Computed values

MgZnSn2O6 (R3)
functional: GGA-PBE
hole conductivity effective mass (directional harmonic mean): 2.114 m0

PbCd5S3Se3 (Cm, monoclinic)
functional: SevenNet-0+D3(BJ) (machine-learned potential)
V/N: 28.1 Å³ per atom

TaW3Se5Te3 (Pm, monoclinic)
functional: revTPSS
remark: doubtful: the average over energy may be far from the value at the Fermi level itself, and can even change the other way
DOS within ~0.4 eV of EF: 0.294 states/eV per atom

KLaZr2O6 (Amm2)
functional: WC
enthalpy of formation: -3.38 eV/atom

Nb3AlN4 (Pm-3m, cubic)
functional: GGA-PBE
DOS within ~0.2 eV of EF: 0.537 states/eV per atom
polycrystalline shear modulus in the Voigt-Reuss-Hill approximation: 73.46 GPa
E_Hill: 202.4 GPa
elastic tensor component C11: 563.7 GPa
elastic tensor component C12: 132.4 GPa
elastic tensor component C44: 28.45 GPa

ZnGeN2 (P2_1/c, monoclinic)
functional: HSE06@PBE
calculated band-gap energy: 3.01 eV
experiment: ZnGeN2 (Pna21): band gap 3.2 eV

ordered YSc2.5Ga0.5N4 (P4/mmm, tetragonal), biaxially strained by +1% in the (001) plane
functional: SevenNet-l3i5 (machine-learned potential)
strain energy per atom: 2.624 meV/atom
mean in-plane stress σ∥ (positive = tensile): 3.344 GPa

ordered In0.5Ga0.5S0.5Se0.5 (R3m, rhombohedral)
functional: r2SCAN+rVV10
remark: doubtful: it includes the strain energy of another functional's geometry
enthalpy of formation: -0.69 eV/atom

ordered In0.5Ga0.5P0.25As0.5Sb0.25 (Pmm2, orthorhombic), under uniaxial strain of +0.8% in the [001] direction
functional: revPBE+D3(BJ)
strain energy per atom: 0.297 meV/atom
uniaxial stress σ (positive in tension): 0.455 GPa

tetragonal ZrO2, biaxially strained by +1.5% in the (001) plane
functional: PET-MAD-S 1.6 (machine-learned potential)
strain energy per atom: 8.629 meV/atom
mean in-plane stress σ∥ (positive = tensile): 7.985 GPa

BiAlO3 (R-3c, rhombohedral)
functional: PW91
enthalpy of formation: -2.12 eV/atom

Ga2AlAs2Sb (P3m1)
functional: DFT-LDA
bulk modulus B0: 66 GPa